Calculated properties

BiCuOI2 (space group P4/nmm) | HSE06+D3 | volume: 23.8 Å³/atom
CrNbO4 (space group P-421m), (110) surface, on: cation | r2SCAN meta-GGA | adsorption energy of NH3 on a metal or metalloid ion: -1.82 eV
TlTi$_{11}$Ge$_{11}$TaO$_{48}$ (space group Amm2) | r2SCAN meta-GGA | density: 5.61 g/cm³ | energy above competing phases: 34 meV/atom
Ba$_{8}$ScHf$_{3}$Ta$_{4}$O$_{24}$ (space group Pm$\bar{3}$m), neutral point defect v$_\text{O}$, O-rich chemical potentials | r2SCAN meta-GGA | formation energy: 7.07 eV